formula & system & theory & remark & result \\
\hline
ring opening of adsorbed cyclo[C(CH)CCHCHCH] to adsorbed CHCCHCHCHC on the Si-terminated (011) surface of IrSi (lattice parameters b < a < c) & - & rev-vdW-DF2 & not checked against measurements & reaction energy for separately adsorbed reactants and products 0.92 eV \\
surface reaction MoI4_ads + Si_ads → MoI3_ads + SiI_ads on Si-terminated Mo3Si(110) & - & rev-vdW-DF2 & this method puts whole depositions too far uphill & reaction energy for separately adsorbed reactants and products -0.47 eV \\
elementary step CH3CCHC(CH2)O* → CH3CCHCCH2* + O* at the Co/Si-terminated (100) surface of CoSi & - & optB88-vdW//rev-vdW-DF2 & not checked against measurements & reaction energy for separately adsorbed reactants and products -0.36 eV \\
Ni(111)-mediated dissociation Si(CH3)(OC(CH3)(CHC(CH3)(O)))_ad → SiOC(CH3)(CHC(CH3)(O))_ad + CH3_ad & - & r2SCAN+rVV10//rev-vdW-DF2 & not checked against measurements & reaction energy for separately adsorbed reactants and products 0.65 eV \\
H-terminated Si(111) with one H per top-layer Si atom & etch step (*Si)GeH2Cl → *SiCl + GeH2(g) (GeH2 leaving), lateral cell area of 1.15 nm² & ωB97M-V//r2SCAN+rVV10 with a CCSD(T) cluster correction & r2SCAN+rVV10 missed its lab check on desorption & reaction energy to the separated products 1.85 eV \\
the reaction SiF3* → SiF2* + F* on Si-terminated hexagonal MoSi2(10-11) & - & optB88-vdW//rev-vdW-DF2 & not checked against measurements & reaction energy for separately adsorbed reactants and products -0.05 eV \\
CH3N(CH3)CH2C(CH2)O_ad → CH3N(CH3)CHC(CH2)O_ad + H_ad on δ-Ni2Si (100) (Ni-terminated, axes b < a < c) & - & RPBE//rev-vdW-DF2 & not checked against measurements & reaction energy for separately adsorbed reactants and products 0.40 eV \\
wurtzite CoO(0001) with 5.7 bridging OH per nm² (a model of native cobalt oxide) & reaction O-H* + Hf(OiPr)4 → O-Hf(OiPr)3* + iPrOH (Hf(OiPr)4 = tetraisopropoxohafnium), lateral cell area: 1.40 nm² & HSE06-D3(BJ)//r2SCAN+rVV10 & not checked against measurements & ΔE, separated reactants → adsorbed products -2.41 eV; ΔE_rxn (separated reactants → separated products) -1.92 eV; energy required to desorb the gaseous product 0.49 eV \\
H atom transfer from adsorbed H2O to the Al-terminated Al3Ti(110) surface, leaving OH* & - & r2SCAN+rVV10//rev-vdW-DF2 & not checked against measurements & reaction energy for separately adsorbed reactants and products -0.95 eV \\
clean Si(001)-(2×1) surface, ε_xx = ε_yy = −1.5% & reaction Ge (second layer) + Si (top layer) → Ge (top layer) + Si (second layer) (direct exchange between the top two layers; the two bonded atoms swap places directly, with no adatom or vacancy to help), 2.29 nm² slab cell & HSE06-D3(BJ)//r2SCAN+rVV10 & not checked against measurements; a bare dimer is flat rather than buckled in some state; its electronic state is in doubt & reaction energy (negative = exothermic) -0.19 eV; ΔE_rxn, product at the best site found -0.34 eV \\
splitting of chemisorbed CO2 into adsorbed CO and an oxygen adatom on Al-terminated θ-CuAl2(001) & - & optB88-vdW//rev-vdW-DF2 & not checked against measurements & reaction energy for separately adsorbed reactants and products -0.83 eV \\
amorphous TiO2 with 4.1 OH per nm² & reaction Hf(OtBu)4 → Hf(OtBu)3* + OtBu* (Hf(OtBu)4 = tetrakis(tert-butoxo)hafnium), 1.46 nm² cell & rev-vdW-DF2//r2SCAN+rVV10 & not checked against measurements; one patch of a glass that a learned potential made; the product is barely a minimum & ΔE, separated reactants → adsorbed products -1.72 eV \\
fragmentation of a C6 chain adsorbed on Ir(111) into surface-bound CCCC and C2 & chain-C6: a chain of bare carbon atoms & rev-vdW-DF2 & not checked against measurements & reaction energy for separately adsorbed reactants and products 0.78 eV \\
H atom transfer from adsorbed CH3CH(CH3)N to the Si-terminated CoSi2(111) surface, leaving CH3C(CH3)N* & - & optB88-vdW//rev-vdW-DF2 & not checked against measurements & reaction energy for separately adsorbed reactants and products -0.49 eV \\
bare Ru(0001) & reaction [I]* + Hf(NMe2)4 → NMe2* + [I]Hf(NMe2)3 (Hf(NMe2)4 = tetrakis(dimethylamido)hafnium) at a full inhibitor layer of iodoethane (bound by EtI → C2H4* + I* + ½ H2; 2.5 per nm²), 1.57 nm² cell & r2SCAN+rVV10 & not checked against measurements & ΔE, separated reactants → adsorbed products 0.25 eV; ΔE_rxn (separated reactants → separated products) 1.62 eV \\
amorphous WO3, OH coverage 4.1 nm⁻² (native WOx model) & reaction O-H* + Si(nPr)(OMe)3 → O-Si(nPr)(OMe)2* + MeOH (Si(nPr)(OMe)3 = trimethoxy(propyl)silane), lateral cell area: 1.46 nm² & optB88-vdW//r2SCAN+rVV10 & not checked against measurements; one patch of a glass that a learned potential made & ΔE, separated reactants → adsorbed products -1.87 eV; ΔE_rxn (separated reactants → separated products) -0.94 eV; ΔE, separated reactants → separated products, annealed surface -1.09 eV; energy required to desorb the gaseous product 0.93 eV \\